Computed values

MoRu2Co [P4/mmm], neutral Mo vacancy, 32-atom cell by SCAN → density of states within about 0.4 eV of the Fermi energy 0.994 states/eV per atom
Hf3TiO8 [I-42m, no. 121], neutral H_i, 24-atom cell by HSE06+D3(BJ)-ATM → calculated max. energy gap near E_F 3.605 eV, calculated highest occupied to lowest unoccupied eigenvalue gap 0.567 eV, net spin magnetization integrated over the cell 1 μ_B, largest local spin magnetic moment μ_spin 0.637 μ_B
rutile SnO2 [P42/mnm, no. 136], (100) surface plane, 7.2 Å film by HSE06 → calculated energy band gap 3.0 eV [measured: bulk SnO2 (rutile, P42/mnm): band gap 3.5 eV]
PbSnSSe [R3m, no. 160], (11-20) surface plane, 8.4 Å film by LDA → ionization potential 4.7 eV